DFT results

OSY in C2/m, 54% unlike-species pairs, Cm ordering | BLYP | energy relative to the Cm order with 82% unlike pairs: 290.6 meV/atom